Calculated properties

formula  symmetry  case  theory  result  measured
orthorhombic RbH2SI  Pmma, #51  -  HSE06  calculated bandgap 4.82 eV  -
hexagonal CsTiBr3  P63/mmc, #194  -  r²SCAN+rVV10  heat of formation -1.72 eV atom⁻¹  -
Gd3Co8B6  Fmmm  -  r²SCAN  largest atomic magnetic moment 7.04 μ_B; saturation magnetic polarisation Js 0.39 T; spin polarization ratio at the Fermi energy (absolute value) 15 %  -
cubic tin monoxide  P213, #198  start: r²SCAN  GW (G0W0 from r²SCAN)  calculated bandgap 3.18 eV  SnO (P4/nmm): band gap 0.7 eV (indirect, optical absorption)